DFT results

formula; symmetry; system; method; remark; Seebeck coefficient at 300 K and a carrier concentration of 1e+18 cm⁻³ [uV/K]; Seebeck coefficient at 300 K and a carrier concentration of 1e+19 cm⁻³ [uV/K]; Seebeck coefficient at 300 K and a carrier concentration of 1e+20 cm⁻³ [uV/K]; Seebeck coefficient at 300 K and a carrier concentration of 1e+21 cm⁻³ [uV/K]
Li3TaO4; P2/c, No. 13; conduction electrons; HSE06 with spin–orbit coupling; -; -586; -391; -218; -98
SrCdGe; Pnma, No. 62; conduction electrons; HSE06 with spin–orbit coupling; -; -28; -30; -42; -38
YTiO3F; C2/m, No. 12; free holes; r2SCAN with spin–orbit coupling; -; 767; 569; 371; 177
Bi3O3(AsO4); R3m, No. 160; free holes; r2SCAN with spin–orbit coupling; -; 730; 532; 333; 139
Te; R-3, No. 148; conduction electrons; r2SCAN with spin–orbit coupling; The undoped crystal's own electrons and holes change the coefficient by 10 μV/K or more up to 10¹⁸ per cm³ at 600 K and up to 10²⁰ at 900 K, and the second set's often at heavier doping and lower temperature too. Those values, of which some even have their sign reversed, hang on the gap, and on giving electrons and holes the same relaxation time. r2SCAN usually makes a gap too narrow. HSE06 gives these bands a gap of 0.77 eV; -510; -318; -165; -72
Zr2Pt2InSb; I-42d, No. 122; free holes; HSE06 with spin–orbit coupling; -; 548; 351; 166; 45
BaMg3Sn2; C2/m, No. 12; free holes; r2SCAN with spin–orbit coupling; The undoped crystal's own electrons and holes change the coefficient by 10 μV/K or more up to 10²¹ per cm³ at 300 K, up to 10²¹ at 600 K and up to 10²¹ at 900 K, and the second set's often at heavier doping and lower temperature too. Those values hang on the overlap, and on giving electrons and holes the same relaxation time. r2SCAN can close a real gap. HSE06 gives these bands no gap; 11; 11; 12; 11
RhAsS; Pca2_1, No. 29; free holes; r2SCAN with spin–orbit coupling; The undoped crystal's own electrons and holes change the coefficient by 10 μV/K or more up to 10¹⁸ per cm³ at 900 K, and the second set's often at heavier doping and lower temperature too. Those values hang on the gap, and on giving electrons and holes the same relaxation time. r2SCAN usually makes a gap too narrow. HSE06 gives these bands a gap of 1.83 eV; 610; 413; 224; 79